Simulation summary

When the point defect Sb_C in carbon (Fd-3m) is calculated with HSE06, the distance between Sb and its nearest neighbor C in the +1 charge state is 1.86 Å, the antimony displacement from the lattice site in the +1 charge state is 0.01 Å, the distance between Sb and its nearest neighbor C in the 0 charge state is 1.87 Å and the antimony displacement from the lattice site in the 0 charge state is 0.00 Å.